First-principles data

| Compound | Space group | Case | Method | Remark | Result |
|---|---|---|---|---|---|
| CuCr2Se4 | I41/amd | Sb substituting for Cu, 1 in 4 | DFT (PBEsol) | doubtful: the average over energy may be far from the value at the Fermi level itself, and can even change the other way | density of states within about 0.4 eV of the Fermi level 0.290 states/eV per atom |
| rhombohedral ordered GaP0.5Sb0.5 | R3m | - | DFT (PBE) | - | density of states within about 0.2 eV of the Fermi level 0.048 states/eV per atom |
| (1 0 0)-oriented ferroelectric orthorhombic zirconia surface | - | film 5.3 angstroms in thickness | DFT (PBEsol) | - | ionization potential 7.36 eV |
| triclinic BiO10P2Sb | P-1 | - | DFT (PBE) | - | density 4.808 g/cm³; mean distance to the nearest neighbour 1.679 Å; lattice constant a 5.355 Å; lattice constant b 5.558 Å; lattice constant c 7.284 Å; mean distance from P to its 4 nearest neighbours 1.562 Å |